Simulation summary

When SnGeSTe in Cm is calculated with DFT-r2SCAN, the electron effective mass m* is 0.18 m_e.
When CaO6Sr5 in C2/m, no. 12 is calculated with mBEEF (remark: doubtful), the electron effective mass m* is 0.55 m_e.